{"formula": "Si diffusion at the SiO2/Si(001) interface via the O–Si⁴⁺–O path (model A, hop around site 1, ∠Si–O–Si = 118° and 132°)", "xc": "r2SCAN (VASP, relaxed, arrangements: 2, force limit: 0.01)", "formation energy relative to the atom in crystalline Si [eV]": 4.77}